Relaxed structures from a DFT study of F on C's site next to a vacancy of C in SiC (P63mc)

They can include metastable forms and reference structures, such as a clean host or a free molecule. Learned potentials proposed many of the starting structures, and made any amorphous part.

A periodic cell (C78FSi80, net moment 1 μB), relaxed in HSE06:
159
Lattice="-6.1558 10.6622 0 7.6948 -2.6655 -10.0772 -12.3116 -5.3311 0" pbc="T T T"
Si 1.532 -2.664 -10.075
Si 3.072 0.011 -10.074
Si -7.687 2.674 -10.065
Si 1.538 2.693 -10.069
Si 4.606 2.677 -10.069
Si 0.003 5.375 -10.062
Si -4.668 -7.845 -10.045
Si -9.248 0.05 -10.043
F -3.174 -4.884 -8.497
C -6.135 -5.439 -8.221
C -7.68 -2.685 -8.184
C -4.636 -2.661 -8.205
C -1.535 -2.654 -8.196
C 1.504 -2.666 -8.187
C 4.525 -2.676 -8.194
C -6.151 -0.015 -8.19
C -3.077 -0.001 -8.19
C 0.001 0.014 -8.189
C 3.063 0.005 -8.188
C -9.239 0.056 -8.157
C -7.626 2.616 -8.184
C -4.595 2.658 -8.19
C -1.525 2.683 -8.189
C 1.544 2.696 -8.18
C -6.126 5.333 -8.19
C -3.074 5.328 -8.191
C 0.012 5.386 -8.174
Si -10.929 3.597 -7.753
Si -6.137 -3.65 -7.572
Si -7.698 -0.887 -7.55
Si -4.629 -0.884 -7.561
Si -1.529 -0.864 -7.557
Si 1.534 -0.887 -7.558
Si 4.608 -0.906 -7.578
Si -6.116 1.747 -7.55
Si -3.061 1.782 -7.561
Si 0.011 1.796 -7.559
Si 3.078 1.78 -7.562
Si -4.59 4.431 -7.553
Si -1.526 4.467 -7.554
Si -3.12 7.104 -7.556
Si -0.005 -3.56 -7.547
Si -3.09 -3.37 -7.546
Si -9.216 1.875 -7.454
Si -7.492 4.297 -7.468
Si 1.544 4.484 -7.543
Si -0.086 7.168 -7.48
C -7.701 -6.243 -5.677
C -9.234 -3.563 -5.665
C -6.144 -3.602 -5.68
C -3.076 -3.597 -5.709
C -7.683 -0.916 -5.658
C -4.616 -0.915 -5.671
C -1.54 -0.9 -5.666
C 1.534 -0.893 -5.664
C -6.137 1.754 -5.655
C -3.076 1.765 -5.669
C 0.001 1.776 -5.665
C -10.763 4.33 -5.746
C -4.611 4.433 -5.659
C -1.546 4.437 -5.662
C -6.159 7.095 -5.656
C -3.097 7.103 -5.656
C -10.772 -0.885 -5.649
C -12.352 1.741 -5.59
C -9.189 1.742 -5.574
C -7.656 4.403 -5.627
Si -6.125 -5.4 -5.096
Si -7.68 -2.697 -5.055
Si -4.627 -2.697 -5.054
Si 3.084 -0.012 -5.05
Si -1.544 2.663 -5.052
Si -9.257 5.253 -5.108
Si -1.534 -2.68 -5.038
Si -9.215 -0.024 -5.02
Si -6.151 -0.022 -5.036
Si -3.084 -0.013 -5.048
Si 0.001 -0.001 -5.042
Si -10.771 2.621 -5.015
Si -7.667 2.627 -4.99
Si -4.61 2.656 -5.035
Si 1.542 2.666 -5.048
Si -6.137 5.323 -5.013
Si -3.08 5.331 -5.033
Si -0.014 5.316 -5.019
Si -4.625 7.997 -5.027
Si -1.558 7.986 -5.018
C -9.231 -5.335 -3.158
C -10.773 -2.66 -3.152
C -7.684 -2.681 -3.16
C -4.613 -2.68 -3.165
C -3.092 -0.007 -3.169
C -0.005 0.013 -3.154
C -1.552 2.672 -3.172
C -12.302 5.309 -3.178
C -9.234 5.319 -3.187
C -12.318 -0.004 -3.136
C -9.228 -0.012 -3.133
C -6.155 -0.009 -3.148
C -10.772 2.648 -3.126
C -13.865 2.669 -3.132
C -7.68 2.662 -3.117
C -4.619 2.666 -3.148
C -6.15 5.338 -3.132
C -3.086 5.339 -3.144
C -7.698 8.001 -3.149
C -4.63 8.011 -3.134
Si -7.682 -4.459 -2.535
Si -10.765 -4.442 -2.543
Si -12.335 -1.774 -2.548
Si -9.214 -1.781 -2.542
Si -6.15 -1.787 -2.526
Si -3.084 -1.778 -2.525
Si -13.86 0.893 -2.515
Si -10.773 0.878 -2.513
Si -7.689 0.884 -2.51
Si -4.621 0.888 -2.52
Si -1.563 0.897 -2.549
Si -12.312 3.546 -2.518
Si -15.398 3.56 -2.507
Si -9.234 3.551 -2.519
Si -6.149 3.561 -2.502
Si -3.086 3.562 -2.519
Si -10.771 6.202 -2.54
Si -7.702 6.221 -2.524
Si -4.619 6.237 -2.499
Si -6.163 8.912 -2.494
C -12.342 -1.764 -0.652
C -1.599 0.92 -0.691
C -10.752 -4.403 -0.637
C -9.217 -1.76 -0.632
C -6.157 -1.777 -0.628
C -13.861 0.899 -0.623
C -10.775 0.89 -0.619
C -7.695 0.898 -0.619
C -4.635 0.897 -0.627
C -15.397 3.573 -0.614
C -12.315 3.556 -0.622
C -9.232 3.567 -0.622
C -6.155 3.575 -0.613
C -3.093 3.575 -0.63
C -13.844 6.218 -0.63
C -10.771 6.221 -0.637
C -7.694 6.25 -0.622
C -4.622 6.258 -0.603
C -9.243 8.894 -0.631
C -6.162 8.965 -0.577
Si -10.782 -2.618 -0.232
Si -7.684 -2.675 -0.004
Si -12.326 0.016 -0.019
Si -9.229 0.022 -0.012
Si -3.1 0.007 -0.003
Si -13.858 2.675 0.001
Si -10.773 2.675 -0.003
Si -7.692 2.682 -0.001
Si -1.572 2.656 -0.001
Si -12.303 5.33 -0.003
Si -9.228 5.348 -0.002
Si -10.771 7.997 -0.005

A periodic cell (C78FSi80, charge +1), relaxed in HSE06:
159
Lattice="-6.1558 10.6622 0 7.6948 -2.6655 -10.0772 -12.3116 -5.3311 0" pbc="T T T"
Si -6.145 -5.35 -10.068
Si 0.001 -5.332 -10.076
Si -4.619 -2.674 -10.074
Si -1.544 -2.678 -10.064
Si 1.544 -2.667 -10.065
Si 4.631 -2.666 -10.068
Si -3.076 0.001 -10.068
Si -0.002 0.001 -10.064
Si 3.074 0.002 -10.075
Si -1.531 2.679 -10.072
C -9.211 -0.04 -8.289
C -7.64 2.659 -8.285
C -3.167 -5.448 -8.188
C -6.221 -5.298 -8.184
C -7.706 -2.652 -8.195
C -4.629 -2.676 -8.186
C -1.574 -2.699 -8.181
C 1.509 -2.666 -8.181
C 4.549 -2.624 -8.185
C -6.147 -0.007 -8.199
C -3.078 0.008 -8.184
C -0.021 0.008 -8.181
C 3.034 0.029 -8.189
Si -9.253 1.79 -8.238
C -4.611 2.665 -8.191
C -1.527 2.707 -8.187
C 1.525 2.709 -8.189
C -6.184 5.312 -8.185
C -3.084 5.344 -8.188
C 0.045 5.467 -8.192
Si -3.121 -3.611 -7.56
Si -0.026 -3.572 -7.56
Si -6.179 -3.536 -7.556
Si -7.691 -0.875 -7.58
Si -4.61 -0.893 -7.556
Si -1.556 -0.9 -7.556
Si 1.512 -0.882 -7.56
Si 4.555 -0.851 -7.563
Si -6.151 1.764 -7.578
Si -3.067 1.794 -7.555
Si -0.003 1.799 -7.56
Si 3.058 1.807 -7.565
Si -7.732 4.392 -7.576
Si -4.625 4.438 -7.56
Si -1.518 4.501 -7.559
Si 1.552 4.506 -7.578
Si -3.11 7.116 -7.557
Si -4.805 -6.291 -7.515
Si -0.039 7.305 -7.517
F -9.828 2.125 -6.748
C -7.715 -6.206 -5.669
C -3.092 -3.583 -5.669
C -9.242 -3.531 -5.672
C -6.17 -3.539 -5.662
C -7.69 -0.859 -5.676
C -4.604 -0.895 -5.658
C -1.541 -0.892 -5.666
C 1.527 -0.891 -5.67
C -10.728 -0.793 -5.673
C -6.167 1.759 -5.673
C -3.076 1.781 -5.66
C 0.01 1.805 -5.668
C -7.747 4.353 -5.67
C -4.623 4.434 -5.667
C -1.525 4.456 -5.665
C -6.18 7.077 -5.67
C -3.091 7.105 -5.668
C -12.336 1.804 -5.63
C -10.807 4.447 -5.629
Si -1.554 -2.679 -5.055
Si -10.759 -2.616 -5.053
Si -0.002 0.011 -5.053
Si 3.059 0.014 -5.055
Si -4.636 7.984 -5.057
Si -6.195 -5.306 -5.026
Si -4.618 -2.672 -5.037
Si -7.709 -2.646 -5.043
Si -12.307 0.017 -5.033
Si -6.137 -0.009 -5.037
Si -3.068 0.002 -5.031
Si -9.17 0.052 -4.958
Si -7.699 2.582 -4.958
Si -4.62 2.664 -5.038
Si -1.534 2.671 -5.036
Si -9.244 5.313 -5.032
Si -6.181 5.29 -5.049
Si -3.079 5.328 -5.047
Si -1.582 8.018 -5.028
Si -10.929 2.754 -4.925
C -9.226 -5.326 -3.175
C -7.697 -2.651 -3.157
C -10.771 -2.643 -3.172
C 0.009 -0.004 -3.169
C -12.312 5.334 -3.15
C -6.169 5.315 -3.163
C -3.07 5.318 -3.164
C -7.707 7.988 -3.174
C -4.616 7.98 -3.177
C -4.617 -2.667 -3.149
C -12.306 0.004 -3.147
C -9.224 0.001 -3.098
C -6.151 0.001 -3.144
C -3.064 0.003 -3.134
C -13.855 2.668 -3.15
C -10.768 2.662 -3.107
C -7.69 2.654 -3.099
C -4.619 2.661 -3.149
C -1.532 2.655 -3.139
C -9.234 5.322 -3.146
Si -10.762 -4.429 -2.572
Si -4.617 6.195 -2.555
Si -6.159 8.867 -2.572
Si -7.687 -4.429 -2.542
Si -12.311 -1.777 -2.518
Si -9.236 -1.784 -2.503
Si -6.153 -1.776 -2.515
Si -3.076 -1.777 -2.52
Si -13.853 0.884 -2.523
Si -10.774 0.875 -2.488
Si -7.682 0.88 -2.474
Si -4.609 0.887 -2.511
Si -1.509 0.872 -2.493
Si -3.073 3.542 -2.52
Si -15.398 3.555 -2.547
Si -12.335 3.568 -2.5
Si -9.222 3.562 -2.488
Si -6.149 3.552 -2.504
Si -10.769 6.222 -2.516
Si -7.695 6.221 -2.522
C -10.713 -4.428 -0.707
C -15.383 3.548 -0.659
C -13.804 6.234 -0.663
C -4.605 6.165 -0.671
C -6.139 8.825 -0.707
C -12.311 -1.785 -0.623
C -9.242 -1.789 -0.608
C -6.155 -1.774 -0.619
C -1.459 0.84 -0.552
C -13.848 0.88 -0.63
C -10.774 0.887 -0.608
C -7.693 0.884 -0.595
C -4.606 0.89 -0.618
C -3.068 3.529 -0.626
C -12.309 3.555 -0.62
C -9.234 3.56 -0.607
C -6.159 3.555 -0.614
C -10.761 6.223 -0.624
C -7.691 6.231 -0.622
C -9.23 8.89 -0.625
Si -15.324 5.353 -0.097
Si -4.605 7.924 -0.101
Si -10.785 -2.693 -0.008
Si -13.848 2.657 -0.011
Si -18.297 5.232 -0.034
Si -12.293 5.336 -0.003
Si -6.158 5.334 -0.004
Si -3.069 5.309 -0.01
Si -10.769 8.001 -0.001
Si -7.682 8.02 -0.014

A periodic cell (C78FSi80, charge +2, net moment 1 μB), relaxed in HSE06:
159
Lattice="-6.1558 10.6622 0 7.6948 -2.6655 -10.0772 -12.3116 -5.3311 0" pbc="T T T"
Si -0.034 -5.355 -10.062
Si 1.518 -2.678 -10.074
Si 3.067 0.001 -10.074
Si -4.651 2.641 -10.058
Si 1.537 2.676 -10.073
Si -3.104 5.316 -10.069
C -3.118 -5.35 -8.204
C -6.182 -5.329 -8.198
C -7.698 -2.674 -8.196
C -4.609 -2.69 -8.195
C -1.545 -2.676 -8.189
C 1.513 -2.681 -8.185
C 4.587 -2.656 -8.195
C -6.093 -0.082 -8.196
C -3.064 -0.006 -8.187
C 0.003 0.014 -8.187
C 3.062 0.004 -8.186
C -9.139 0.087 -8.221
C -4.673 2.635 -8.169
C -1.545 2.676 -8.189
C 1.552 2.721 -8.186
C -6.213 5.27 -8.172
C -3.101 5.318 -8.18
C 0.027 5.38 -8.205
F -11.087 2.838 -8.066
Si -8.464 1.901 -7.674
Si -6.166 -3.531 -7.554
Si -3.082 -3.544 -7.554
Si -7.657 -0.899 -7.569
Si -4.581 -0.924 -7.556
Si -1.53 -0.884 -7.557
Si 1.524 -0.89 -7.558
Si 0.008 1.802 -7.56
Si 3.072 1.791 -7.561
Si -1.55 4.443 -7.556
Si 1.604 4.528 -7.563
Si -3.121 7.094 -7.554
Si -4.66 -6.031 -7.485
Si -0.026 -3.581 -7.55
Si 4.584 -0.875 -7.548
Si -6.144 1.64 -7.451
Si -3.091 1.77 -7.55
Si -7.779 4.429 -7.478
Si -4.65 4.409 -7.54
Si -0.172 7.056 -7.496
C -9.138 1.833 -5.753
C -7.697 -6.215 -5.663
C -6.155 -3.554 -5.661
C -3.076 -3.56 -5.662
C -9.228 -3.545 -5.669
C -7.67 -0.888 -5.672
C -4.603 -0.904 -5.659
C -1.532 -0.888 -5.66
C 1.538 -0.886 -5.663
C -10.745 -0.849 -5.681
C -12.294 1.793 -5.677
C -3.061 1.777 -5.658
C 0.013 1.791 -5.664
C -10.776 4.46 -5.664
C -1.525 4.454 -5.668
C -6.154 7.106 -5.661
C -3.072 7.109 -5.666
C -6.095 1.753 -5.575
C -4.614 4.435 -5.649
C -7.689 4.457 -5.61
Si -10.758 -2.637 -5.066
Si -9.191 0.04 -5.085
Si 0.001 0.008 -5.056
Si 3.075 0.01 -5.053
Si -10.709 2.666 -5.092
Si -1.529 2.673 -5.052
Si -4.615 7.997 -5.053
Si -6.176 -5.318 -5.018
Si -7.693 -2.66 -5.036
Si -4.615 -2.671 -5.029
Si -1.537 -2.667 -5.046
Si -12.292 0.001 -5.043
Si -6.133 -0.021 -5.005
Si -3.076 -0.004 -5.046
Si -13.852 2.676 -5.035
Si -7.645 2.668 -4.998
Si -4.585 2.661 -5.004
Si -9.224 5.343 -5.006
Si -6.141 5.338 -5.021
Si -3.075 5.33 -5.038
C -9.236 -5.334 -3.165
C -10.768 -2.64 -3.177
C -12.305 0.008 -3.162
C -9.221 0.019 -3.177
C -3.092 -0.004 -3.154
C -13.841 2.663 -3.162
C -10.755 2.665 -3.19
C -1.539 2.68 -3.161
C -3.074 5.333 -3.152
C -7.705 7.991 -3.155
C -4.611 7.989 -3.166
C -7.699 -2.674 -3.14
C -4.624 -2.674 -3.14
C -6.156 -0.017 -3.124
C -0.008 0.004 -3.134
C -7.68 2.67 -3.123
C -4.606 2.669 -3.123
C -12.322 5.331 -3.136
C -9.244 5.332 -3.132
C -6.154 5.334 -3.137
Si -10.752 -4.41 -2.594
Si -1.581 0.912 -2.574
Si -6.155 8.849 -2.574
Si -7.713 -4.45 -2.503
Si -12.31 -1.766 -2.537
Si -9.228 -1.759 -2.535
Si -6.164 -1.789 -2.5
Si -3.09 -1.782 -2.523
Si -13.848 0.887 -2.526
Si -10.76 0.894 -2.536
Si -7.69 0.89 -2.511
Si -4.628 0.888 -2.51
Si -15.383 3.545 -2.546
Si -12.3 3.547 -2.531
Si -9.227 3.551 -2.515
Si -6.147 3.559 -2.5
Si -3.079 3.562 -2.513
Si -10.785 6.217 -2.5
Si -7.698 6.215 -2.513
Si -4.613 6.215 -2.519
C -10.791 -4.418 -0.679
C -15.382 3.519 -0.662
C -12.321 -1.775 -0.638
C -9.248 -1.779 -0.629
C -6.182 -1.799 -0.604
C -13.85 0.879 -0.633
C -10.772 0.889 -0.636
C -7.702 0.887 -0.618
C -4.632 0.883 -0.615
C -1.579 0.899 -0.642
C -12.308 3.543 -0.634
C -9.237 3.555 -0.623
C -6.158 3.562 -0.61
C -3.082 3.552 -0.62
C -13.911 6.186 -0.577
C -10.803 6.209 -0.607
C -7.705 6.227 -0.618
C -4.62 6.219 -0.628
C -9.252 8.88 -0.624
C -6.154 8.864 -0.643
Si -0.023 -0.001 -0.497
Si -10.791 -2.647 -0.024
Si -12.31 0.004 -0.01
Si -9.24 0.001 -0.004
Si -3.113 -0.015 -0.011
Si -13.831 2.647 -0.003
Si -16.898 2.656 -0.009
Si -10.769 2.663 0
Si -7.698 2.669 0.001
Si -1.545 2.686 -0.015
Si -15.484 5.264 -0.023
Si -9.249 5.33 0
Si -3.079 5.331 -0.005
Si -7.716 8 -0.017

A periodic cell (C78FSi80, charge +3), relaxed in HSE06:
159
Lattice="-6.1558 10.6622 0 7.6948 -2.6655 -10.0772 -12.3116 -5.3311 0" pbc="T T T"
Si 1.535 -2.627 -10.066
Si 4.623 -2.63 -10.073
Si 0.026 -0.021 -10.066
Si 3.089 0.006 -10.075
Si 1.554 2.654 -10.076
Si 0 5.331 -10.064
Si 3.063 5.326 -10.074
Si -0.013 -5.31 -10.043
Si -6.191 -0.025 -10.047
Si -3.067 -0.027 -10.043
Si -1.328 2.52 -9.964
Si -7.73 2.648 -10.048
Si -4.751 2.58 -9.969
Si -3.089 5.631 -9.952
C -6.141 -5.323 -8.218
C -3.061 -5.327 -8.218
C -7.707 -2.655 -8.221
C -4.605 -2.654 -8.219
C -1.534 -2.664 -8.194
C 1.544 -2.659 -8.181
C 4.624 -2.654 -8.183
C -9.237 -0.001 -8.188
C -6.161 0 -8.175
C -3.069 -0.002 -8.177
C 0.007 -0.002 -8.182
C 3.092 0.003 -8.183
C -10.771 2.651 -8.22
C -7.698 2.662 -8.176
C -4.617 2.667 -8.152
C -1.545 2.664 -8.167
C 1.536 2.666 -8.191
C -6.151 5.339 -8.177
C -3.079 5.335 -8.163
C -0.001 5.331 -8.189
Si -4.595 -6.232 -7.628
Si -3.077 -3.554 -7.577
Si -6.157 -3.528 -7.629
Si -7.703 -0.893 -7.556
Si -4.616 -0.891 -7.561
Si 4.647 -0.865 -7.554
Si -9.242 1.773 -7.555
Si 3.086 1.781 -7.564
Si -7.696 4.444 -7.561
Si 1.543 4.443 -7.553
Si 0.008 7.115 -7.562
Si -0.001 -3.543 -7.545
Si -1.53 -0.897 -7.546
Si 1.557 -0.88 -7.544
Si -6.178 1.765 -7.525
Si -3.079 1.757 -7.528
Si 0.028 1.762 -7.528
Si -4.634 4.455 -7.528
Si -1.52 4.454 -7.541
Si -3.069 7.153 -7.52
C -6.155 -3.485 -5.772
C -10.714 4.409 -5.771
C -3.082 -3.557 -5.681
C -9.227 -3.547 -5.668
C -10.773 -0.888 -5.663
C -7.695 -0.886 -5.66
C -4.608 -0.869 -5.674
C -1.529 -0.891 -5.657
C 1.57 -0.878 -5.651
C -12.305 1.78 -5.667
C -9.233 1.775 -5.66
C -3.074 1.779 -5.652
C 0.004 1.776 -5.653
C -7.674 4.44 -5.674
C -1.537 4.445 -5.661
C -4.609 4.453 -5.651
C -6.15 7.116 -5.656
C -7.62 -6.176 -5.626
C -6.155 1.78 -5.648
C -3.056 7.132 -5.642
Si -6.002 -5.242 -5.183
Si -7.687 -2.666 -5.073
Si -4.626 -2.645 -5.098
Si -10.77 2.673 -5.073
Si -9.221 5.312 -5.098
Si -9.192 -5.315 -5.04
Si -10.766 -2.663 -5.042
Si -1.545 -2.67 -5.046
Si -12.307 0.003 -5.043
Si -9.234 0 -5.046
Si -6.154 0 -5.041
Si -3.072 -0.003 -5.038
Si 0.014 -0.005 -5.036
Si -13.814 2.697 -5.036
Si -7.696 2.667 -5.04
Si -4.615 2.67 -5.03
Si -1.537 2.666 -5.034
Si -6.156 5.337 -5.036
Si -3.069 5.343 -5.032
Si -4.611 8.008 -5.032
C -10.77 -2.672 -3.154
C -7.673 -2.695 -3.157
C -4.69 -2.729 -3.186
C -12.319 0.001 -3.155
C -9.235 -0.001 -3.155
C 0.009 -0.012 -3.15
C -10.79 2.696 -3.157
C -1.545 2.656 -3.152
C -9.328 5.297 -3.186
C -9.184 -5.337 -3.139
C -6.16 -0.005 -3.149
C -3.096 -0.035 -3.149
C -13.834 2.711 -3.138
C -7.704 2.664 -3.148
C -4.621 2.668 -3.148
C -6.199 5.331 -3.147
C -3.086 5.346 -3.15
Si -11.116 6.023 -3.148
C -7.724 7.98 -3.15
C -4.621 8 -3.147
Si -10.77 -4.442 -2.518
Si -12.317 -1.784 -2.528
Si -9.244 -1.782 -2.524
Si -6.159 -1.778 -2.54
Si -3.123 -1.832 -2.544
Si -13.851 0.89 -2.516
Si -10.783 0.878 -2.524
Si -7.697 0.887 -2.527
Si -4.619 0.887 -2.524
Si -1.545 0.871 -2.53
Si -9.24 3.55 -2.538
Si -15.4 3.551 -2.504
Si -6.163 3.552 -2.522
Si -3.08 3.556 -2.524
Si -7.771 6.208 -2.544
Si -4.643 6.223 -2.526
Si -6.171 8.872 -2.524
Si -7.738 -4.407 -2.424
Si -12.305 3.494 -2.422
C -10.77 -4.447 -0.63
C -12.307 -1.777 -0.64
C -9.224 -1.78 -0.635
C -6.164 -1.782 -0.629
C -13.854 0.891 -0.63
C -10.77 0.893 -0.636
C -7.7 0.885 -0.63
C -4.618 0.891 -0.625
C -1.537 0.882 -0.639
C -12.309 3.547 -0.57
C -9.245 3.547 -0.628
C -15.396 3.552 -0.615
C -6.157 3.551 -0.623
C -3.078 3.557 -0.635
C -13.845 6.224 -0.571
C -7.738 6.219 -0.635
C -4.634 6.223 -0.637
C -9.248 8.863 -0.633
C -6.172 8.871 -0.634
F -10.906 6.087 -0.358
Si -10.771 -2.664 -0.016
Si -12.31 -0.002 -0.016
Si -9.235 -0.003 -0.001
Si -1.537 2.669 -0.021
Si -3.092 5.332 -0.018
Si -6.16 10.648 -0.017

A periodic cell (C78FSi80, charge +3), relaxed in HSE06:
159
Lattice="-6.1558 10.6622 0 7.6948 -2.6655 -10.0772 -12.3116 -5.3311 0" pbc="T T T"
Si -6.128 -0.013 -10.07
Si 3.068 0.004 -10.076
Si -4.641 2.642 -10.059
Si 1.536 2.679 -10.075
Si -3.099 5.319 -10.073
C -3.125 -5.352 -8.221
C -6.183 -5.332 -8.2
C -7.699 -2.684 -8.197
C -4.61 -2.695 -8.198
C -1.544 -2.674 -8.193
C 1.517 -2.677 -8.188
C 4.588 -2.657 -8.195
C -6.091 -0.096 -8.193
C -3.065 -0.007 -8.188
C 0.003 0.013 -8.189
C 3.062 0.003 -8.187
C -9.149 0.059 -8.216
C -4.691 2.63 -8.169
C -1.55 2.674 -8.191
C 1.548 2.716 -8.187
C -6.197 5.284 -8.193
C -3.102 5.317 -8.184
C 0.026 5.376 -8.205
F -11.064 2.854 -8.066
Si -0.019 -3.561 -7.551
Si -6.165 -3.539 -7.555
Si -3.082 -3.535 -7.556
Si -7.649 -0.924 -7.565
Si -4.574 -0.931 -7.553
Si -1.529 -0.881 -7.558
Si 1.525 -0.888 -7.558
Si -8.507 1.755 -7.557
Si 0.003 1.798 -7.561
Si 3.069 1.785 -7.561
Si -1.554 4.439 -7.555
Si 1.587 4.51 -7.556
Si -3.121 7.093 -7.553
Si -4.668 -6.051 -7.495
Si 4.583 -0.876 -7.548
Si -3.096 1.767 -7.55
Si -4.642 4.405 -7.542
Si -7.761 4.514 -7.538
Si -0.185 7.047 -7.49
Si -6.144 1.608 -7.427
C -7.698 -6.216 -5.662
C -6.154 -3.558 -5.663
C -3.072 -3.569 -5.668
C -9.23 -3.546 -5.668
C -10.75 -0.853 -5.676
C -7.67 -0.891 -5.67
C -4.6 -0.911 -5.659
C -1.532 -0.892 -5.661
C 1.537 -0.887 -5.66
C -12.3 1.791 -5.673
C -9.147 1.822 -5.727
C -3.061 1.773 -5.66
C 0.011 1.789 -5.665
C -7.688 4.419 -5.675
C -4.61 4.43 -5.655
C -10.778 4.452 -5.672
C -1.527 4.453 -5.669
C -6.153 7.101 -5.664
C -3.073 7.108 -5.664
C -6.089 1.745 -5.564
Si -10.762 -2.641 -5.066
Si -9.196 0.018 -5.068
Si 0 0.007 -5.056
Si 3.073 0.009 -5.055
Si -10.726 2.665 -5.082
Si -1.531 2.672 -5.053
Si -6.176 -5.321 -5.023
Si -7.691 -2.665 -5.039
Si -4.612 -2.677 -5.031
Si -1.536 -2.669 -5.046
Si -12.298 -0.001 -5.039
Si -6.127 -0.031 -5
Si -3.075 -0.006 -5.046
Si -13.86 2.679 -5.029
Si -7.636 2.654 -4.991
Si -4.579 2.658 -5.001
Si -9.228 5.33 -5.026
Si -6.136 5.328 -5.04
Si -3.074 5.33 -5.038
Si -4.613 7.997 -5.049
C -9.235 -5.326 -3.159
C -10.771 -2.635 -3.176
C -12.309 0.013 -3.16
C -9.222 0.02 -3.173
C -3.091 -0.004 -3.155
C -10.758 2.666 -3.188
C -1.541 2.682 -3.163
C -6.159 5.331 -3.153
C -3.076 5.334 -3.152
C -7.703 7.991 -3.157
C -4.608 7.995 -3.154
C -7.696 -2.667 -3.144
C -4.619 -2.675 -3.143
C -6.153 -0.016 -3.124
C -0.008 0.006 -3.129
C -13.848 2.67 -3.148
C -7.68 2.673 -3.126
C -4.605 2.67 -3.123
C -12.318 5.331 -3.14
C -9.236 5.326 -3.15
Si -10.757 -4.402 -2.605
Si -1.584 0.916 -2.575
Si -6.157 8.85 -2.572
Si -7.702 -4.44 -2.523
Si -12.317 -1.761 -2.541
Si -9.228 -1.757 -2.538
Si -6.156 -1.786 -2.505
Si -3.088 -1.781 -2.524
Si -13.852 0.89 -2.523
Si -10.764 0.896 -2.535
Si -7.687 0.89 -2.512
Si -4.625 0.89 -2.51
Si -12.301 3.55 -2.528
Si -15.384 3.56 -2.534
Si -9.227 3.551 -2.517
Si -6.144 3.56 -2.502
Si -3.079 3.564 -2.513
Si -10.778 6.216 -2.509
Si -7.697 6.214 -2.52
Si -4.615 6.215 -2.524
C -10.799 -4.401 -0.675
C -12.329 -1.765 -0.644
C -9.247 -1.77 -0.634
C -6.171 -1.787 -0.612
C -13.857 0.89 -0.632
C -10.775 0.893 -0.636
C -7.699 0.892 -0.62
C -4.629 0.889 -0.616
C -1.58 0.905 -0.643
C -12.308 3.548 -0.632
C -15.383 3.564 -0.605
C -9.236 3.557 -0.626
C -6.156 3.567 -0.613
C -3.084 3.557 -0.622
C -13.89 6.213 -0.59
C -10.799 6.21 -0.612
C -7.704 6.228 -0.623
C -4.619 6.229 -0.63
C -9.25 8.883 -0.626
C -6.155 8.869 -0.639
Si -0.031 0.002 -0.501
Si -15.459 5.346 -0.11
Si -7.715 -2.66 -0.006
Si -10.799 -2.624 -0.039
Si -12.314 0.012 -0.012
Si -9.239 0.011 -0.008
Si -6.171 -0.004 -0.001
Si -3.112 -0.013 -0.012
Si -16.907 2.663 -0.006
Si -10.767 2.666 -0.001
Si -7.696 2.673 -0.001
Si -1.549 2.691 -0.017
Si -9.247 5.33 -0.002
Si -3.081 5.333 -0.006
Si -7.719 7.999 -0.017
